Calculated properties

Within HSE06 on r²SCAN+rVV10 geometries, yttrium-doped wurtzite AlN (33.3% of cation sites) (σ = 0, single SQS configuration, Al32Y16N48) (remark: this method missed its lab check) is found to have a calculated band-gap energy (counting any defect levels) of 3.91 eV.
[Fe(CN)4(H2O)2]2- in aqueous media (octahedral, singlet, ligand bound by 4 C; ligand, in any protonation state: cyanide) was studied in ωB97M-V/SMD//B3LYP-D4 with no outer waters (remark: a species may have a lower form), where its lowest Wiberg bond order from Fe to the ligand's C equals 0.49, its highest Wiberg bond order from Fe to the ligand's C equals 0.63, its smallest Wiberg bond order among the Fe–OH2 bonds equals 0.16 and its largest Fe–water Wiberg bond order equals 0.17.
Within r²SCAN+rVV10, t-phase (P42/nmc) Hf0.5Zr0.5O2 with Y and Ga dopants on 3.12% and 3.12% of the cation sites and compensating vacancies on 1.56% of the O sublattice (σ = 0, single SQS configuration, Hf15Zr15YGaO63) (remark: not checked against measurements; the tetragonal cell is distorted, and is tetragonal only on average) is found to have an average high-frequency dielectric constant ε∞ of 4.84.
gaseous SnCl3(StBu)⁺ (doublet, cation of: (tert-butanethiolato)trichlorotin) was studied in ωB97X-D3(BJ), where its stockholder (Hirshfeld) charge on Sn equals 0.59 e, its Hirshfeld charge on each Cl atom equals -0.07 e, its Hirshfeld charge on the tert-butanethiolato ligand equals 0.61 e, its integrated spin density on the Sn atom (Hirshfeld partitioning) equals 0.03, its Hirshfeld spin population on each Cl atom equals 0.00 and its Hirshfeld spin population on the tert-butanethiolato ligand equals 0.96.
gaseous CoF(NH2)⁺ (quintet, cation of: amidofluorocobalt) was studied in PBE0-D3(BJ)//ωB97X-D3(BJ) (remark: the triplet is spin-contaminated, so the true gap may differ much; a ground state's spin is unsure), where its electronic energy of the triplet state with respect to the quintet state equals 0.07 eV.
A Zn atom (bonded to 4 O; 2.72 Å from the defect) at interstitial H (charge -1; as a hydroxyl; nearest metals Zn at 2.4 Å, Zn at 2.4 Å, Zn at 2.6 Å, Zn at 2.6 Å and Zn at 2.7 Å) in amorphous ternary oxide containing gallium and zinc in a mole ratio of 1 to 5 was studied in r2SCAN (remark: such values missed their lab check; a learned potential made the glass; metals trap two of the electrons, and in HSE06 such forms are almost never as stable as charge +1; includes a lasting rearrangement of the glass), where its ⁶⁷Zn quadrupolar coupling constant C_Q equals 17.4 MHz and its electric field gradient asymmetry parameter equals 0.30.
Within LAK ΔSCF on r²SCAN geometries, a Zn atom (neighbours O at 1.95, 1.96, 2.02 and 2.05 Å; nearest metal In at 3.05 Å) in amorphous In-Ga-Zn oxide (In:Ga:Zn = 2:2:1) (defect-free, quenched sample 8) (remark: not checked against measurements; a learned potential made the glass) is found to have an EB(Zn 2p) − ⟨EB(Zn 2p, defect-free film)⟩ of 0.43 eV.
polar orthorhombic (Pca21) Hf0.5Zr0.5O2 with Al on 6.25% of the cation sites and Ta on 6.25% of the cation sites ((001) film at -2% biaxial strain, one quasi-random Hf14Zr14Al2Ta2O64 cell, single domain, axis 1 the long one and 3 along the polarization as counted from fluorite) was studied in r2SCAN (remark: not checked against measurements), where its piezoelectric stress constant e33 equals -0.71 C m⁻², its piezoelectric stress constant e31 equals -1.47 C m⁻², its piezoelectric stress constant e32 equals -1.70 C m⁻², its piezoelectric stress constant e15 equals -0.22 C m⁻² and its piezoelectric stress constant e24 equals 0.71 C m⁻².
Interstitial Mg in hexagonal La2O3 in P-3m1 was studied in r2SCAN (remark: this charge state isn't settled), where its Bader charge of the Mg atom in charge state +2 equals 1.72 e and its Bader charge of the Mg atom in charge state 0 equals 1.08 e.
Within PBE0-D3(BJ), gaseous PtMe2(tmeda) (tmeda: tetramethylethylenediamine) is found to have a coordination bond length Pt-C, central atom to ligand of 2.019 Å, a coordination bond length Pt-N, central atom to ligand of 2.204 Å, an intrinsic atomic orbital partial charge on the central platinum of 0.40 e and a Bader charge of the central Pt atom of 0.29 e.
Within rev-vdW-DF2, Al(CH3)3F(ads) → Al(CH3)3(ads) + F(ads) on the Rh(111) surface (remark: this method missed its lab check; a bond is so stretched that an adsorbate may be little more than its pieces; a pose with a barely broken bond is lower; only an estimate, as no saddle converged) is found to have an activation energy (Ea) relative to the adsorbed reactant state of 0.25 eV.
atomic O adsorbed on Al/Ni-terminated NiAl(110) precovered with 8.5 CO per nm² (slab area 0.94 × 10⁻¹⁴ cm² per cell) was studied in rev-vdW-DF2 (remark: the surface itself rearranges), where its minimum adsorbate–surface O–Al distance equals 1.78 Å and its minimum adsorbate–surface O–Ni distance equals 2.10 Å.
CNH(ads) → CN(ads) + H(ads) on the Ru(0001) surface was studied in harmonic transition-state theory on RPBE//rev-vdW-DF2, where its 200 °C forward rate constant, log10(k/s⁻¹) equals 5.5, its 300 °C forward rate constant, log10(k/s⁻¹) equals 6.9, its 400 °C forward rate constant, log10(k/s⁻¹) equals 7.9 and its log10(k_rev/s⁻¹) at 300 °C, per site at unit coverages equals 4.3.
Within r2SCAN, an O atom (bonded to 1 In and 3 Zn; 3.33 Å from the defect) at an O vacancy (charge 0; the missing O was bonded to 1 Ga and 2 Zn; nearest metals Zn at 1.7 Å, Ga at 1.9 Å, Zn at 2.5 Å, Zn at 3.3 Å and Ga at 3.8 Å) in low-density amorphous InGaZnO4 (5.53 g/cm³) (remark: not checked against measurements; a learned potential made the glass; it may ionize in a larger cell; with the core hole its sign may differ) is found to have a ΔEB(O 1s, initial state) with respect to the pristine-film O average of -0.03 eV and an initial-state O 1s core-level shift (CLS) from the same atom's binding energy in the pristine structure of -0.15 eV.
InGaZnO4 (space group R3m) doped with 3.1×10²¹ cm⁻³ Ge on 25% of the Ga sites (layered Ga/Zn ordering, periodically repeated neutral impurities, r2SCAN lattice of the pure host crystal, spin-orbit coupling not included) was studied in r2SCAN (remark: not checked against measurements), where its EF relative to the CB edge (undoped host, equal number of excess electrons, jellium countercharge) equals 1.997 eV.
SrTiO3 (perovskite, 4 f.u. cell, 1 La in place of Sr, 1 Al in place of Ti) ((001) thin film with -1% in-plane biaxial strain, most stable arrangement tested, P2 phase, a ≤ b in pseudocubic notation) was studied in PBEsol (remark: not checked against measurements; for one orientation of the dopants), where its length of lattice vector a equals 3.821 Å, its lattice parameter b equals 3.821 Å, its lattice parameter c equals 3.907 Å, its V per formula unit equals 57.05 Å3 and its mean metal–anion–metal bridging angle between octahedra equals 170.8 °.